1. Ti2Fe2Pt2GaAl (P-4m2, No. 115): r2SCAN bulk modulus 176 GPa
2. Ti4Ga2CN (P-3m1, No. 164): r2SCAN bulk modulus 159 GPa